According to r²SCAN, CaGeLi (space group Pnma, no. 62) has a minimum lithium–germanium bond distance d_min of 2.63 Å and a minimum lithium–calcium bond distance d_min of 3.11 Å.
At the r²SCAN level, HgCdZnF6 (space group P-31c) shows a minimum zinc–fluorine bond distance d_min of 2.03 Å, a minimum cadmium–fluorine bond distance d_min of 2.25 Å and a minimum mercury–fluorine bond distance d_min of 2.31 Å.
According to r2SCAN+rVV10, CsK2Bi (space group Fm-3m) has a minimum cesium–potassium bond distance d_min of 3.76 Å and a minimum potassium–bismuth bond distance d_min of 3.76 Å.
According to r2SCAN+U, Cu3(PO4)2·H2O (space group C2/c) has a minimum hydrogen–oxygen bond distance d_min of 1.00 Å, a minimum phosphorus–oxygen bond distance d_min of 1.50 Å and a minimum copper–oxygen bond distance d_min of 1.90 Å.
At the r²SCAN level, Ba₃Cu₂P₄Zn₂ (space group P-3m1, no. 164) shows a minimum copper–phosphorus bond distance d_min of 2.41 Å, a minimum zinc–phosphorus bond distance d_min of 2.49 Å and a minimum barium–phosphorus bond distance d_min of 3.22 Å.
At the r²SCAN level, TaNb2V (space group P4/mmm) shows a minimum niobium–vanadium bond distance d_min of 2.79 Å and a minimum tantalum–niobium bond distance d_min of 2.85 Å.
At the r2SCAN+U level, copper aluminate (space group P1, no. 1) shows a minimum aluminum–oxygen bond distance d_min of 1.79 Å and a minimum copper–oxygen bond distance d_min of 1.84 Å.
At the r²SCAN level, InS₄Sn₂ (space group Cmmm, no. 65) shows a minimum indium–sulfur bond distance d_min of 2.65 Å and a minimum tin–sulfur bond distance d_min of 2.74 Å.
According to r²SCAN, Mn₂Si₃Ti₃ (space group Cmcm, no. 63) has a minimum manganese–silicon bond distance d_min of 2.30 Å and a minimum titanium–silicon bond distance d_min of 2.60 Å.
At the r²SCAN level, O₁₀PaTh₄ (space group I4/m, no. 87) shows a minimum protactinium–oxygen bond distance d_min of 2.40 Å and a minimum thorium–oxygen bond distance d_min of 2.42 Å.
According to r2SCAN+U, BaFe₅O₁₅Sr₄ (space group Cmmm, no. 65) has a minimum iron–oxygen bond distance d_min of 1.92 Å, a minimum strontium–oxygen bond distance d_min of 2.68 Å and a minimum barium–oxygen bond distance d_min of 2.74 Å.
According to r²SCAN, CaLi₂O₇P₂ (space group R32, no. 155) has a minimum phosphorus–oxygen bond distance d_min of 1.52 Å, a minimum lithium–oxygen bond distance d_min of 1.86 Å and a minimum calcium–oxygen bond distance d_min of 2.38 Å.
At the r²SCAN level, AgF₈GaSr₂ (space group C2/m, no. 12) shows a minimum gallium–fluorine bond distance d_min of 1.89 Å, a minimum silver–fluorine bond distance d_min of 2.10 Å and a minimum strontium–fluorine bond distance d_min of 2.40 Å.
At the r²SCAN level, Pb₃AlF₉·H₂O (space group P-1, no. 2) shows a minimum oxygen–hydrogen bond distance d_min of 0.98 Å, a minimum hydrogen–fluorine bond distance d_min of 1.66 Å, a minimum aluminum–fluorine bond distance d_min of 1.79 Å and a minimum lead–fluorine bond distance d_min of 2.41 Å.
According to r²SCAN, RaTeO3 (space group P21/m) has a minimum tellurium–oxygen bond distance d_min of 1.87 Å and a minimum radium–oxygen bond distance d_min of 2.84 Å.
According to r²SCAN, FeP₆Si (space group C2/m, no. 12) has a minimum iron–phosphorus bond distance d_min of 2.20 Å, a closest P–P contact distance of 2.20 Å and a minimum silicon–phosphorus bond distance d_min of 2.35 Å.
According to r²SCAN, Ag₂Ba₃In (space group P4/mmm, no. 123) has a minimum barium–silver bond distance d_min of 3.54 Å and a minimum barium–indium bond distance d_min of 3.64 Å.
At the r²SCAN level, CeH₄Ru (space group Cmcm, no. 63) shows a minimum ruthenium–hydrogen bond distance d_min of 1.68 Å and a minimum cerium–hydrogen bond distance d_min of 2.48 Å.
At the r2SCAN+rVV10 level, AgCl₈H₂Np (space group P-1, no. 2) shows a minimum hydrogen–chlorine bond distance d_min of 1.30 Å, a minimum neptunium–chlorine bond distance d_min of 2.51 Å and a minimum silver–chlorine bond distance d_min of 2.66 Å.
At the r²SCAN level, HfFe2Pd9 (space group P4/mmm) shows a minimum iron–palladium bond distance d_min of 2.71 Å, a closest Pd–Pd contact distance of 2.73 Å and a minimum hafnium–palladium bond distance d_min of 2.77 Å.
At the r²SCAN level, gadolinium vanadate (space group P4/nbm, no. 125) shows a minimum vanadium–oxygen bond distance d_min of 1.73 Å and a minimum gadolinium–oxygen bond distance d_min of 2.41 Å.
According to r2SCAN+rVV10, Cl₄GaKZn (space group P2₁/m, no. 11) has a minimum zinc–chlorine bond distance d_min of 2.24 Å, a minimum gallium–chlorine bond distance d_min of 2.85 Å and a minimum potassium–chlorine bond distance d_min of 3.09 Å.
According to r2SCAN+rVV10, AuCl₇Se (space group P2₁/c, no. 14) has a minimum selenium–chlorine bond distance d_min of 2.17 Å and a minimum gold–chlorine bond distance d_min of 2.28 Å.
According to r2SCAN+U, CuMg₂O₆W (space group P2₁/c, no. 14) has a minimum copper–oxygen bond distance d_min of 1.85 Å, a minimum tungsten–oxygen bond distance d_min of 1.89 Å and a minimum magnesium–oxygen bond distance d_min of 2.03 Å.
According to r2SCAN+rVV10, K₂MgS₄U (space group P2/m, no. 10) has a minimum uranium–sulfur bond distance d_min of 2.66 Å, a minimum magnesium–sulfur bond distance d_min of 2.67 Å and a minimum potassium–sulfur bond distance d_min of 3.13 Å.
According to r²SCAN, AlRu₃Y₂ (space group P6₃/mmc, no. 194) has a closest Ru–Ru contact distance of 2.65 Å, a minimum ruthenium–aluminum bond distance d_min of 2.66 Å and a minimum yttrium–ruthenium bond distance d_min of 3.09 Å.
According to r²SCAN, Ca2Rh5B2Bi (space group P4/mbm) has a minimum rhodium–boron bond distance d_min of 2.20 Å, a minimum calcium–boron bond distance d_min of 2.82 Å and a minimum rhodium–bismuth bond distance d_min of 2.85 Å.
According to r2SCAN+rVV10, CaLa₂Te₂ (space group P4/mbm, no. 127) has a minimum lanthanum–tellurium bond distance d_min of 3.25 Å and a minimum calcium–tellurium bond distance d_min of 3.29 Å.
At the r²SCAN level, Cd₉K₁₄Tl₂₁ (space group P-62m, no. 189) shows a closest Cd–Cd contact distance of 2.85 Å, a minimum cadmium–thallium bond distance d_min of 2.99 Å, a closest Tl–Tl contact distance of 3.10 Å, a minimum potassium–thallium bond distance d_min of 3.57 Å and a minimum potassium–cadmium bond distance d_min of 3.68 Å.
According to r²SCAN, CoPt₁₄W (space group P4/mmm, no. 123) has a minimum tungsten–platinum bond distance d_min of 2.72 Å, a minimum cobalt–platinum bond distance d_min of 2.73 Å and a closest Pt–Pt contact distance of 2.73 Å.
According to r2SCAN+rVV10, Na3Pa2NpSe6 (space group C2/m) has a minimum sodium–selenium bond distance d_min of 2.89 Å, a minimum protactinium–selenium bond distance d_min of 2.89 Å and a minimum neptunium–selenium bond distance d_min of 2.92 Å.
At the r²SCAN level, AuLaPdSn₂ (space group P2₁/m, no. 11) shows a minimum palladium–tin bond distance d_min of 2.59 Å, a minimum gold–tin bond distance d_min of 2.77 Å and a minimum lanthanum–gold bond distance d_min of 3.42 Å.